We ran DFT (r2SCAN) on InAl3Sb4 in P3m1 and found that its mass per unit volume is 4.60 g/cm^3 and its cohesive energy is 3.16 eV/atom. We ran hybrid DFT (HSE06) on ZrSn2O6 in Pnnm and found that its E_f is -2.30 eV/atom. We ran r2SCAN+rVV10 on TiPtS4 in No. 91 and found that its E_f is -0.92 eV/atom. We ran DFT (r2SCAN) on SrSi4O9 in No. 150 and found that its mass per unit volume is 3.62 g/cm^3, its energy above the convex hull of competing phases is 49 meV atom⁻¹ and its cohesive energy is 6.35 eV/atom. When IrCo3Fe4 in No. 229 is calculated with DFT (r2SCAN), the volume per atom is 12.2 A^3/atom. We ran r2SCAN, from the Fermi surface on Hf4AsN4Te in No. 187 and found that its average plasma frequency ω_p is 2.72 eV. We ran DFT (r2SCAN) on Tl2Ba3O4 in R-3m and found that its net magnetic moment μ is 0.00 Bohr magnetons per atom. When a (101)-oriented surface of In2AgTiZr4 in No. 140 is calculated with DFT (r2SCAN), the surface energy is 1.58 J/m². When a (001)-oriented surface of AlBaON in No. 64 is calculated with band alignment in G0W0 (on r2SCAN's bands), the ionization energy (G0W0) is 4.57 eV and the electron affinity χ at the G_0W_0 level is 0.97 eV. We ran DFT (r2SCAN) on Mo8Si15As in No. 99 and found that its E_f is -0.42 eV/atom. We ran DFT (r2SCAN) on a (101)-oriented surface of VLi2KS4 in No. 121 and found that its surface energy is 0.27 J/m². When Pb2ThO4 in P4/nmm is calculated with r2SCAN+U, the volume per atom is 18.4 A^3/atom. When Ni5Sr10O19 in No. 12 is calculated with DFT (r2SCAN), the shear modulus of elasticity is 67 GPa and the Young modulus is 169 GPa. When Al2CaON2 in No. 36 is calculated with hybrid DFT (HSE06), the E_f is -1.89 eV/atom. We ran r2SCANh on Ba14PbBi6In6UO42 in R-3 and found that its volume per atom is 15.3 A^3/atom. We ran r2SCAN+U+rVV10 on VNiKS4 in No. 136 and found that its shear modulus of elasticity is 9 GPa and its Young modulus is 24 GPa.